Q: What does optB88-vdW give for TiAgAl (space group P6_3/mmc)?
A: The lowest optical phonon frequency at Γ (imaginary shown as negative) is 81.07 cm-1.

Q: What does PET-MAD-S 1.6+D3(BJ) (machine-learned potential) give for C10H4Br4N2 (space group Cc) (at p = 2 GPa)?
A: The lowest optical phonon frequency at Γ (imaginary shown as negative) is 43.19 cm-1.

Q: What does GGA-PBEsol give for PdSiS (space group Pca2_1)?
A: The lowest optical phonon frequency at Γ (imaginary shown as negative) is 129.2 cm-1.

Q: What does SevenNet-0 (machine-learned potential) give for Ba4Pb3O10 (space group I4/mmm)?
A: The lowest optical phonon frequency at Γ (imaginary shown as negative) is 39.29 cm-1.

Q: What does EAM (force field) give for CoAl8 (space group I4/mmm)?
A: The lowest optical phonon frequency at Γ (imaginary shown as negative) is 139.1 cm-1.

Q: What does SevenNet-0 (machine-learned potential) give for Cs2RhF5 (space group P4/mmm)?
A: The lowest optical phonon frequency at Γ (imaginary shown as negative) is 48.78 cm-1.

Q: What does PET-OMat-S (machine-learned potential) give for AuCd2 (space group Immm)?
A: The lowest optical phonon frequency at Γ (imaginary shown as negative) is 73.99 cm-1.

Task: estimate the SevenNet-l3i5 (machine-learned potential) result for MoNb2Si3Ge3 (space group C2).
Answer: lowest optical phonon frequency at Γ (imaginary shown as negative) 109.9 cm-1

Task: estimate the SevenNet-l3i5 (machine-learned potential) result for Nb5Ru (space group Cmmm).
Answer: lowest optical phonon frequency at Γ (imaginary shown as negative) 83.20 cm-1

Q: What does MACE-MPA-0 (machine-learned potential) give for AgSn2Sb (space group R-3m)?
A: The lowest optical phonon frequency at Γ (imaginary shown as negative) is 55.92 cm-1.

Q: What does MACE-MPA-0 (machine-learned potential) give for KRuO3 (space group R-3)?
A: The lowest optical phonon frequency at Γ (imaginary shown as negative) is 102.3 cm-1.

Task: estimate the PET-OMat-S (machine-learned potential) result for Fe8Zn (space group I4/mmm).
Answer: lowest optical phonon frequency at Γ (imaginary shown as negative) 101.5 cm-1

Q: What does SevenNet-0 (machine-learned potential) give for SrCaCuO2F2 (space group Cmcm)?
A: The lowest optical phonon frequency at Γ (imaginary shown as negative) is 82.25 cm-1.

Q: What does HSE give for ordered MnAl0.5Ga0.5 (space group P4/mmm) (remark: doubtful)?
A: The lowest optical phonon frequency at Γ (imaginary shown as negative) is 154.3 cm-1.

Q: What does GGA-PBEsol give for NaSr3Pd (space group I4mm)?
A: The lowest optical phonon frequency at Γ (imaginary shown as negative) is 57.60 cm-1.

Q: What does PET-OMat-S (machine-learned potential) give for RuPd3Ni2Si3 (space group Amm2)?
A: The lowest optical phonon frequency at Γ (imaginary shown as negative) is 89.30 cm-1.